r²SCAN gives trigonal BaY₆Si₃B₆O₂₄F₂ in P3m1 a shear modulus of 72 GPa and a Young's modulus of 187 GPa. r²SCAN predicts that Ta3MoC4 in Pm-3m has a shear modulus of 218 GPa and a Young's modulus of 538 GPa.